* BCl3/β-Si3N4(10-10) with 4.5 NH2 and 4.5 NH per nm², undissociated, 0.76 molecules/nm²: rev-vdW-DF2//r2SCAN+rVV10 (remark: not checked against measurements) adsorption energy (negative if bound) -1.68 eV
* Zr(NMe2)4 adsorbed on bare MgO(100), coverage 0.71 per nm², intact: RPBE-D3//r2SCAN+rVV10 (remark: not checked against measurements) adsorption energy (negative if bound) -2.12 eV
* MoF5 adsorbed on Mo(110) precovered with 10.7 CO per nm², 1.12 nm² cell: optB88-vdW//rev-vdW-DF2 (remark: the same calculation in rev-vdW-DF2 missed its lab check on clean surfaces) adsorption energy (negative if bound) -1.36 eV
* CH3CH(CH3)OH coadsorbed with acac on Ir(111) (acac preadsorbed at 3.1 nm⁻²), 1.61 nm² cell, acac: acetylacetonate: RPBE//rev-vdW-DF2 (remark: the same calculation in rev-vdW-DF2 missed its lab check on clean surfaces; the layer has a lower arrangement that the search missed; the search may have missed a lower arrangement of the layer) adsorption energy (negative if bound) 1.37 eV
* iPrOH adsorbed on bare GaN(10-10), undissociated, 1.01 molecules/nm²: r2SCAN+rVV10 (remark: not checked against measurements; at best metastable, as a reacted form is lower in r2SCAN+rVV10) adsorption energy (negative if bound) -1.82 eV
* O3 adsorbed on the bare a-HfO2 surface (a = amorphous), undissociated, 0.84 molecules/nm²: RPBE-D3//r2SCAN+rVV10 (remark: not checked against measurements; one small patch, and a learned potential made the glass) adsorption energy (negative if bound) -0.85 eV
* AlH2(iPr-amd) adsorbed on Al/Cu-terminated η2-CuAl(001) (axes b < c < a), iPr-amd: N,N'-diisopropylacetamidinate: rev-vdW-DF2 (remark: this method missed its lab check) adsorption energy (negative if bound) -2.16 eV, formation energy (against Al(s), CH4(g), NH3(g) and H2(g)) 4.06 eV
* CH3CH(CH3)CH3 adsorbed on Al-terminated Ni2Al3(10-11): optB88-vdW//rev-vdW-DF2 (remark: the same calculation in rev-vdW-DF2 missed its lab check) adsorption energy (negative if bound) -0.47 eV, formation energy (against CH4(g) and H2(g)) 1.43 eV